Computed values

According to PBE, the (0001) surface of WMo3 intermetallic in R-3m (4.6 Å slab) (remark: doubtful) has a work function of 3.90 eV. At the PBEsol level, a two-dimensional (2D) nanosheet of Ti2SSe3 (remark: doubtful) shows a work function of 5.36 eV. According to r²SCAN, Sb_Ta in a sheet of TaWSe4 (tantalum tungsten selenide) (1 of 6 replaced) has a work function of 5.39 eV. According to r2SCAN+rVV10, the (001) surface of MoPt2-type VPt2 in Immm (8.4 Å film) has a work function of 5.27 eV. At the PBEsol level, the (10-10) surface of α-cobalt (10.8 Å slab) shows a work function of 3.85 eV. Experiment gives Co (P63/mmc) a work function of 5 eV (approximate mid-value of reported values). At the PBEsol level, the (110) surface of TaNiSi (tantalum nickel silicide) in F-43m (9.9 Å slab) shows a work function of 4.81 eV. At the r²SCAN level, the (111) surface of potassium metal in Im-3m (12.0 Å slab) shows a work function of 2.13 eV. Measurements on K (bcc, Im-3m) find a work function of 2.22 eV (photoelectric). According to RPBE, the (101) surface of W2Ni intermetallic in I4/mmm (8.9 Å slab) has a work function of 3.85 eV. At the LDA level, the (100) surface of ZrPtSi2 in Pmn21 (8.1 Å film) shows a work function of 4.39 eV. At the r²SCAN level, the (001) surface of FeB-type titanium monoboride (11.3 Å slab) shows a work function of 3.76 eV. At the LDA level, the (100) surface of LiFeP in P4/nmm (5.5 Å film) (remark: doubtful) shows a work function of 4.51 eV. At the PBEsol level, the (110) surface of NbPt2Al3 intermetallic in Pmc21 (7.4 Å slab) shows a work function of 4.61 eV. At the PBEsol level, a (001)-oriented film of HfTa2Ge2Si4 (ca. 13 Å thick, in the ordered crystal's own setting, outermost Si sites occupied by Ti) shows a work function of 4.91 eV. At the r²SCAN level, the (110) surface of Mn2CoPd in P4/mmm (8.3 Å film) shows a work function of 4.44 eV. According to PBEsol, the (110) surface of α-tungsten monoboride (5.5 Å slab) has a work function of 4.84 eV. At the PBEsol level, a (010) film of CoNiSi2 (about 12 Å thick (on the ordered crystal's own axes), with Pt for the outermost Co) shows a work function of 4.70 eV. At the PBE level, the (11-20) surface of NbTiN2 (niobium titanium nitride) in P3m1 (6.4 Å slab) shows a work function of 3.42 eV. According to PBEsol, the (010) surface of FeCoB (iron cobalt boride) in Ima2 (10.0 Å slab) has a work function of 3.98 eV. According to PBEsol, the (001) surface of AgCu2Sn intermetallic in Cmcm (6.6 Å slab) has a work function of 4.60 eV. At the PBE level, the (100) surface of epsilon-Ag3Sn (4.9 Å slab) shows a work function of 4.33 eV. At the PBE level, a (0001)-oriented film of tantalum digermanide (ca. 9 Å thick, outermost germanium exchanged for silicon) shows a work function of 4.55 eV. According to PBEsol, a sheet of TiMoS4 in Cm (1 layer) has a work function of 6.24 eV. At the rev-vdW-DF2 level, a two-dimensional (2D) nanosheet of iron(II) chloride in R-3m (4 ML) shows a work function of 5.69 eV. According to WC, the (001) surface of rock-salt germanium carbide (15.2 Å slab) has a work function of 4.55 eV. At the optB88-vdW level, a (001) film of AuSn4 (about 10 Å thick, with Pd for the outermost Sn) shows a work function of 4.77 eV. At the PBE level, a (001)-oriented film of manganese phosphide (thickness: approx. 9 Å) shows a work function of 4.94 eV. According to LDA, the (0001) surface of rhombohedral antimony in R-3m (7.4 Å slab) (remark: doubtful) has a work function of 4.52 eV. In experiments on Sb (rhombohedral, R-3m), the work function is 4.55 eV. At the PBE level, the (110) surface of Fe2CoPd intermetallic in P4/mmm (3.9 Å slab) shows a work function of 4.60 eV. At the PBE level, a (001)-oriented film of CuAl4 intermetallic (~12 Å thick ({311} of the parent cubic lattice), outermost Al replaced by Sn) shows a work function of 4.03 eV. According to PBE+D3(BJ), the (10-10) surface of Si2CGe in P63mc (5.9 Å slab) has a work function of 4.75 eV. At the optB88-vdW level, the (110) surface of HfTiGe2Si2 in F222 (4.3 Å slab) shows a work function of 4.10 eV. According to LDA, the (110) surface of TiReFeCo intermetallic in P4mm (8.3 Å slab) has a work function of 4.78 eV.